First-principles data

| Crystal | Case | Theory | Remark | ²⁷Al isotropic hyperfine coupling constant [MHz] | Axial hyperfine coupling constant b of ²⁷Al with A∥ = a + 2b [MHz] |
|---|---|---|---|---|---|
| α-aluminium oxide | interstitial C, charge +1, spin 1/2, about C1 symmetry, nucleus: Al with 6 O at 1.82 to 2.11 Å, 2.77 Å from the atom with the most spin | r2SCAN on HSE06 geometries | this charge is never the stable one; the isotropic part lacks core polarization | 30.0 | 1.86 |